DFT results

1. Sr₂YSbO₆ [P2₁/c]: r²SCAN energy of formation -2.94 eV/atom
2. SbAsSe₃ [Pnma]: HSE06+D3 energy of formation -0.19 eV/atom
3. Bi₃Ge₆MoO₁₈ [P3]: r²SCAN energy of formation -1.62 eV/atom
4. hexagonal Mn5Si3 [P63/mcm]: r2SCAN+rVV10 energy of formation -0.40 eV/atom; vs expt.: formation enthalpy -48 kcal/mol, or -0.26 eV/atom (D88, 298 K)
5. BaPdGa₂Ge [I4mm]: r²SCAN energy of formation -0.63 eV/atom
6. Mn3Ni5 [P4/mmm]: r²SCAN energy of formation -0.22 eV/atom
7. Na₃GeO₃(NH₂) [P-1]: r²SCAN energy of formation -1.36 eV/atom
8. NaAlH4 [I41/a]: r2SCAN+rVV10 energy of formation -0.21 eV/atom; vs expt.: formation enthalpy -27 kcal/mol (298 K, crystalline)
9. Pd7Ga3 [C2/m]: r²SCAN energy of formation -0.59 eV/atom
10. CaInSb [Cmcm]: r2SCAN+rVV10 energy of formation -0.79 eV/atom
11. Ga₂GeSe [I-42d]: r2SCANh energy of formation -0.37 eV/atom
12. CuSn2Sb3 [P-3m1]: r2SCAN+rVV10 energy of formation 0.08 eV/atom